compound, space group, system, functional, remark, result
cesium molybdenum fluoride Cs2MoF5, P4/mmm, -, PBEsol, not the ground state, lowest zone-center optical phonon frequency (negative if imaginary) 41.23 cm-1
Be-Os-Sn compound BeOsSn, I4mm, -, N12, -, average volume per atom 14.2 Å³/atom
zircon-type scandium orthophosphate, -, -, PBEsol, -, lowest zone-center optical phonon frequency (negative if imaginary) 118.3 cm-1; directionally averaged lattice thermal conductivity κL at 300 K 16.13 W/m·K; lattice thermal conductivity perpendicular to the c axis at 300 K 13.47 W/m·K; κph ∥ c at 300 K 21.47 W/m·K; orientation-averaged phonon thermal conductivity at 300 K for isotopically pure material 16.16 W/m·K
ordered CsCuTe0.75Se0.25, Cm, "ε_[100] = -4.5%, uniaxial", r2SCAN, -, average volume per atom 40.3 Å³/atom
ordered Ga0.5Al0.5As0.75Sb0.25, R3m, -, r2SCAN, -, electron effective mass m* 0.09 m_e
calcium mercury fluoride Ca2HgF6, Immm, under biaxial strain of -1.2% in the (001) plane, HSE06, -, calculated Eg (direct) 5.042 eV
TeO3, R-3c, "+3% uniaxial strain along [0001], other dimensions held", PBEsol, -, E(ε) − E(0) 8.319 meV atom⁻¹; axial stress under uniaxial loading (tensile positive) 7.509 GPa
lithium iridium sulfide LiIrS2, P63/mmc, -, HSE06, -, calculated band gap Eg 1.96 eV